DFT results

RhNi3 (Pm-3m) by rVV10 -> density of states within about 0.2 eV of the Fermi level 1.718 states/eV per atom, mean Fermi velocity 2.348 10⁵ m/s, spin polarisation near the Fermi level -51.98 %, largest spin moment on one atom 0.733 μB, magnetocrystalline anisotropy (positive for an easy axis) 0.000 meV/atom, magnetocrystalline anisotropy per volume (positive for an easy axis) 0.000 MJ/m³
Ga2AlP2Sb (Fmmm) by LDA -> density of states within about 0.4 eV of the Fermi level 0.495 states/eV per atom
TiMo4 (R-3m) by EAM (force field) -> volume 16.0 Å³ per atom
Hf9SeS17 (R3m) by HSE06+D3 -> computed widest gap near the Fermi level 1.899 eV, computed gap between filled and empty levels 1.899 eV
YScIrZn, (110) film, ≈10 Å thick, Sc → Lu substitution at the outermost Sc sites by optB88-vdW -> work function 2.88 eV
Sr2Ir3PtGa4 (P-4m2), Pt_Ga× (site 1 of 3), 30-atom supercell by HSE06 -> density of states within about 0.4 eV of the Fermi level 0.300 states/eV per atom
Ti4MoRh11 (Amm2), close pair by r²SCAN -> density of states within about 0.4 eV of the Fermi level 0.780 states/eV per atom, interaction energy of the pair (negative for attraction) 0.113 eV
Ca2Ir2In, (100) film, about 10 Å thick (on the ordered crystal's own axes), with Y for the outermost Ca by r²SCAN -> work function 3.29 eV
Pb7S2Se2Te3 (C2/m), Va_Pb× (site 1 of 4), 42-atom simulation cell, with respect to the elemental phases by PBEsol -> formation energy 2.12 eV
La3PuBr12 (P-6) by PBEsol -> volume 29.7 Å³ per atom
BaCuZn2 (R-3m), (11-20)-oriented surface, 4.3 Å thin film by r²SCAN -> surface energy 0.78 J/m²
BaAl4O7 (C2/c), neutral Al vacancy (site 2 of 2), 48-atom cell, from the pure elements by r2SCAN+D3(BJ) -> formation energy 13.65 eV
Co2Ni2Cu (P-3m1), (10-10)-oriented surface, 6.4 Å thin film by PBEsol -> work function 4.55 eV
LaCuSO (R3m) by RPA@r2SCAN (remark: doubtful: it includes the strain energy of another functional's geometry) -> energy of mixing from LaCuO2 and LaCuS2 in the R-3m structure 39.19 meV/atom
FePt4Ni7 (P-1) by MACE-MPA-0 (machine-learned potential) -> bulk modulus 215 GPa
Mg14CrGa (P-6m2), H_i×, 32-atom supercell by SCAN+rVV10 -> density of states within about 0.4 eV of the Fermi level 0.334 states/eV per atom, spin polarisation near the Fermi level -6.45 %, net spin moment of the cell 8.584 μB, largest spin moment on one atom 4.054 μB